a 3-atom Al cluster on monolayer 1T-SnS2, lowest form found, unreacted with the surface by r2SCAN+rVV10 (remark: this method missed its lab check; the intact adatom is only metastable; rests on an intact structure that is metastable against reacting with the surface) -> island binding energy per atom with respect to well-separated adatoms (> 0 if bound) 0.34 eV, energy cost of splitting off one atom as an isolated adatom 0.87 eV
a 2-atom Mg cluster on bare Si(100), with buckled dimers (p(2×2)), lowest form found, unreacted with the surface by r2SCAN+rVV10 (remark: this method missed its lab check; may include a change of the surface itself) -> island binding energy per atom with respect to well-separated adatoms (> 0 if bound) -0.07 eV, energy cost of splitting off one atom as an isolated adatom -0.14 eV